{"compound": "gas-phase reaction Si(CH3)3(N(CH3)2) + cyclo[CH2SiH2CH2SiH2] → Si(CH3)3(CH2SiH2CH2SiH2N(CH3)2)", "system": "second reactant: a molecular model of a carbosilane ring of two Si; surface modeled: a low-k organosilicate", "method": "transition-state theory with Eckart tunneling on PW6B95-D3(BJ)//ωB97X-D3(BJ)", "remark": "not checked against measurements", "log₁₀ of the rate coefficient in cm³ molecule⁻¹ s⁻¹ at 100 °C in the high-pressure limit": -35.9, "log₁₀ of the rate coefficient in cm³ molecule⁻¹ s⁻¹ at 200 °C in the high-pressure limit": -31.9, "log₁₀ of the rate coefficient in cm³ molecule⁻¹ s⁻¹ at 300 °C in the high-pressure limit": -29.2, "log₁₀ of the rate coefficient in cm³ molecule⁻¹ s⁻¹ at 400 °C in the high-pressure limit": -27.3}
{"compound": "the gas-phase oxidative addition Ru(acac)2(CO) + HCl → RuH(acac)2Cl(CO)", "system": "acac: acetylacetonate", "method": "transition-state theory with Eckart tunneling on PW6B95-D3(BJ)//ωB97X-D3(BJ)", "remark": "the same calculation in ωB97M-V missed its lab check on rates; may be far slower at low pressure", "log₁₀ of the rate coefficient in cm³ molecule⁻¹ s⁻¹ at 100 °C in the high-pressure limit": -22.0, "log₁₀ of the rate coefficient in cm³ molecule⁻¹ s⁻¹ at 200 °C in the high-pressure limit": -20.2, "log₁₀ of the rate coefficient in cm³ molecule⁻¹ s⁻¹ at 300 °C in the high-pressure limit": -19.0, "log₁₀ of the rate coefficient in cm³ molecule⁻¹ s⁻¹ at 400 °C in the high-pressure limit": -18.1}
{"compound": "the gas-phase oxidative addition Ir(MeCp) + CH4 → IrH(MeCp)(CH3)", "method": "transition-state theory with Eckart tunneling on CCSD(T)//ωB97X-D3(BJ)", "remark": "the same calculation in ωB97M-V missed its lab check on rates; a lower saddle may exist; one step's saddle wasn't found in DFT; needs a change of spin, so may be far slower; overstated, as the saddle lies below the reactants; may be far slower at low pressure; strong spin-orbit coupling is left out; its basis overbinds saddles with such heavy atoms, so the barrier is probably too low", "log10 of the high-pressure-limit rate constant (cm³ molecule⁻¹ s⁻¹) for the singlet pathway at 100 °C": -9.2, "log10 of the high-pressure-limit rate constant (cm³ molecule⁻¹ s⁻¹) for the singlet pathway at 200 °C": -9.2, "log10 of the high-pressure-limit rate constant (cm³ molecule⁻¹ s⁻¹) for the singlet pathway at 300 °C": -9.2, "log10 of the high-pressure-limit rate constant (cm³ molecule⁻¹ s⁻¹) for the singlet pathway at 400 °C": -9.2}
{"compound": "the gas-phase silylation SiHCl3 + Si2Cl6 → SiHCl2SiCl3 + SiCl4", "method": "transition-state theory with Eckart tunneling on PW6B95-D3(BJ)//ωB97X-D3(BJ)", "remark": "not checked against measurements", "log₁₀ of the rate coefficient in cm³ molecule⁻¹ s⁻¹ at 100 °C in the high-pressure limit": -54.0, "log₁₀ of the rate coefficient in cm³ molecule⁻¹ s⁻¹ at 200 °C in the high-pressure limit": -45.8, "log₁₀ of the rate coefficient in cm³ molecule⁻¹ s⁻¹ at 300 °C in the high-pressure limit": -40.5, "log₁₀ of the rate coefficient in cm³ molecule⁻¹ s⁻¹ at 400 °C in the high-pressure limit": -36.7}